HISS gives an Al vacancy near the interface of Al2O3 on Al0.25Ga0.75N(0001) (6.0 Å into the Al0.25Ga0.75N from interface 1, the Ga face, (0001), of Al0.25Ga0.75N against Al2O3, at a site bonded to 4 N) (remark: one site in one model; a metastable level in HSE06; a broken-symmetry spin state; the same calculation in HSE06 missed its lab check) an energy of the +1/0 transition level relative to the valence-band edge of Al$_{0.25}$Ga$_{0.75}$N of 1.64 eV. HISS gives aluminum on the silicon site near the interface of Si$_{3}$N$_{4}$ on polar-face Al$_{0.25}$Ga$_{0.75}$N (2.6 Å into a-Si$_{3}$N$_{4}$ from interface 1, where Si$_{3}$N$_{4}$ meets the metal-polar (0001) face of Al$_{0.25}$Ga$_{0.75}$N, site with 4 bonds to N) (remark: one site in one model; involves a charge at which the stack's own anions bond to each other; the defect moves or rebonds away from this site; not converged with the cell's size; the same calculation in HSE06 missed its lab check) an energy of the +2/+1 transition level relative to the valence-band edge of Al$_{0.25}$Ga$_{0.75}$N of 1.33 eV and an energy of the +1/-1 transition level relative to the valence-band edge of Al$_{0.25}$Ga$_{0.75}$N of 1.61 eV. HISS gives an Al vacancy near the interface of SiO$_{2}$ on the polar faces of Al$_{0.25}$Ga$_{0.75}$N (d = 5.8 Å from interface 1 on the Al$_{0.25}$Ga$_{0.75}$N side, metal-polar Al$_{0.25}$Ga$_{0.75}$N (0001) contacting SiO$_{2}$, 4×N coordination) (remark: one site in one model; a metastable level in HSE06; the defect moves or rebonds away from this site; not converged with the cell's size; a broken-symmetry spin state; the same calculation in HSE06 missed its lab check) an energy of the +2/+1 transition level relative to the valence-band edge of Al$_{0.25}$Ga$_{0.75}$N of 1.27 eV.